DFT results

r²SCAN+rVV10 gives a W atom (in F5W; bonded to 5 F, and to 2 O of the surface) of the adsorbed product of the step WF6 → WF5* + F* on bare monoclinic HfO2(-111) (coverage 0.76 per nm²) (remark: the product may have lower forms) a shortest W–F bond of 1.84 Å, a longest W–F bond length of 2.13 Å, a shortest W–O bond length to the surface of 1.88 Å, a max. W-O bond length (adsorbate-substrate) of 2.00 Å and a perpendicular height above the outermost heavy atom of the adsorbate-free substrate of 1.1 Å.